According to DFT-r2SCAN, a neutral titanium vacancy (Vac_Ti) (site 4 of 4) in ZrTi4VN6 [P1, No. 1] (relative to the pure elements, supercell of 36 atoms) has an E_form of 2.4 eV. According to SevenNet-l3i5 (machine-learned potential), a neutral Zn vacancy (site 2 of 4) in Mg3AgZn8 [P3m1] (36-atom cell, from the pure elements) has an E_form of 0.4 eV. According to AM05, a neutral hafnium vacancy (VHf) (next to 6 C) in Hf4BC3 [Pm-3m, No. 221] (relative to the pure elements, supercell of 32 atoms) (remark: doubtful: it includes the strain energy of another functional's geometry) has an E_form of 10.1 eV. According to DFT-HSE06, neutral antisite copper on the palladium sublattice (CuPd) in PdCuSn2 [P-3m1, No. 164] (relative to the pure elements, supercell of 36 atoms) (remark: doubtful: it includes the strain energy of another functional's geometry) has an E_form of 1.3 eV. According to DFT-PBEsol, a neutral platinum vacancy (VPt) (next to 3 Ni and 9 Pt) in CoPt2Ni2 [R3m, No. 160] (relative to the pure elements, supercell of 35 atoms) has an E_form of 1.1 eV. According to r2SCAN+D3(BJ), a neutral Se-on-S antisite (site 1 of 3) in TaW3S3Se5 [Pm] (24-atom cell, from the pure elements) has an E_form of 0.6 eV. At the HSE06+D3(BJ) level, a neutral selenium vacancy (VSe) (site 2 of 2) in Pt3S2Se2Te2 [Cm, No. 8] (relative to the pure elements, supercell of 36 atoms) (remark: doubtful: it includes the strain energy of another functional's geometry) shows an E_form of 2.5 eV. According to GAM, a neutral P vacancy (site 3 of 4) in TaNbP2 [C2] (36-atom cell, from the pure elements) (remark: doubtful: it includes the strain energy of another functional's geometry) has an E_form of 4.0 eV. At the DFT (LDA) level, neutral antisite palladium on the indium sublattice (PdIn) in Mg3Rh2PdIn3 [P-62m, No. 189] (relative to the pure elements, supercell of 27 atoms) (remark: doubtful: it includes the strain energy of another functional's geometry) shows an E_form of 0.4 eV. At the DFT-PBEsol level, neutral antisite calcium on the strontium sublattice (CaSr) (site 1 of 2) in Sr3Ca4Zn [P4/mmm, No. 123] (relative to the pure elements, supercell of 32 atoms) shows an E_form of 0.0 eV. According to DFT (LDA), neutral antisite titanium on the indium sublattice (TiIn) in Ti4ZnInO2 [P-6m2, No. 187] (relative to the pure elements, supercell of 32 atoms) (remark: doubtful: it includes the strain energy of another functional's geometry) has an E_form of -0.2 eV. According to r2SCAN+D3(BJ)-ATM, a neutral oxygen vacancy (Vac_O) (site 4 of 4) in Cs2V5O13 [I4mm, No. 107] (relative to the pure elements, supercell of 40 atoms) (remark: doubtful: it includes the strain energy of another functional's geometry) has an E_form of 5.5 eV. According to PET-OMat-S (machine-learned potential), a neutral chromium vacancy (VCr) (3-fold site) in Cr5B2Ge [I4/mcm, No. 140] (relative to the pure elements, supercell of 32 atoms) has an E_form of 1.6 eV. According to vdW-DF2, a neutral arsenic vacancy (VAs) (next to 4 Ga) in Ga5AlAs2Sb4 [Cm, No. 8] (relative to the pure elements, supercell of 36 atoms) (remark: doubtful: it includes the strain energy of another functional's geometry) has an E_form of 1.1 eV. According to r2SCAN+D3(BJ)-ATM, a neutral O vacancy (site 2 of 9) in YZr4O9 [P1] (28-atom cell, from the pure elements) has an E_form of 5.7 eV. According to BEEF-vdW, a neutral Pd-on-Mn antisite in MnPd2Ga [P4/mmm] (32-atom cell, from the pure elements) (remark: doubtful: it includes the strain energy of another functional's geometry) has an E_form of -0.5 eV. At the DFT-PBEsol level, neutral interstitial rubidium (Rb_i) in Rb2MnI6 [Fm-3m, No. 225] (relative to the pure elements, supercell of 36 atoms) shows an E_form of -1.7 eV. According to PET-OMat-S (machine-learned potential), a neutral Sc-on-Au antisite in ScPdAuAg [I-4m2] (32-atom cell, from the pure elements) has an E_form of 0.6 eV. At the MACE-MPA-0 (machine-learned potential) level, a neutral gold vacancy (VAu) (next to 8 Al and 3 Au) in CoAu3Al6 [P3m1, No. 156] (relative to the pure elements, supercell of 40 atoms) shows an E_form of 1.5 eV. According to DFT-r2SCAN, neutral antisite vanadium on the aluminum sublattice in ZnVAlO4 [Imma, No. 74] (relative to the pure elements, supercell of 28 atoms) has an E_form of 1.5 eV. According to SevenNet-l3i5+D3(BJ) (machine-learned potential), a neutral hydrogen vacancy (VH) (site 1 of 3) in Be2H3BO5 [P1, No. 1] (relative to the pure elements, supercell of 33 atoms) has an E_form of 3.1 eV. According to PET-MAD-S 1.6 (machine-learned potential), neutral interstitial nitrogen (N_i) in Y2Nb2C3 [P-1, No. 2] (relative to the pure elements, supercell of 35 atoms) has an E_form of -2.9 eV. At the DFT (LDA) level, a neutral phosphorus vacancy (VP) (site 4 of 4) in ordered Ga0.125Al0.875P0.5As0.5 [P1, No. 1] (relative to the pure elements, supercell of 32 atoms) (remark: doubtful: it includes the strain energy of another functional's geometry) shows an E_form of 3.8 eV. According to MACE-MPA-0 (machine-learned potential), neutral interstitial aluminum (Al_i) in ordered SrGa1.5Al0.5 [P-6m2, No. 187] (relative to the pure elements, supercell of 24 atoms) has an E_form of 1.0 eV.